Computed values

| Formula | System | Method | Remark | Isotropic ⁷³Ge hyperfine coupling a [MHz] | Axial ⁷³Ge hyperfine coupling b (A∥ = a + 2b) [MHz] |
|---|---|---|---|---|---|
| zinc-blende SiGe | substitutional Mn on the Si site, an ordered alloy, charge 0, spin 3/2, about C3v symmetry, nucleus: Ge with 4 Si at 2.40 to 2.41 Å, 6.05 Å from the atom with the most spin, mean of 6 alike | r2SCAN on HSE06 geometries | may be spin-contaminated; sensitive to the k-mesh; the isotropic part lacks core polarization | 0.83 | 0.44 |
| Ge (germanium) | As substitutional paired with a monovacancy, at the measured lattice, charge 0, spin 1/2, about Cs symmetry, nucleus: Ge with 3 Ge at 2.47 to 2.48 Å, with the most spin | DD-PBE0 on HSE06 geometries | probably depends on the cell's size; sensitive to the k-mesh; rough, as it's sensitive to the k-mesh; the isotropic part lacks core polarization | -135 | -10.7 |
| rutile germanium oxide | substitutional N on the O site paired with substitutional N on the O site, charge +1, spin 1/2, about C1 symmetry, nucleus: Ge with 5 O at 1.87 to 1.89 Å and 1 N at 2.08 Å, 3.11 Å from the atom with the most spin | PBEsol on HSE06 geometries | this charge is never the stable one; the isotropic part lacks core polarization | -28.7 | -1.82 |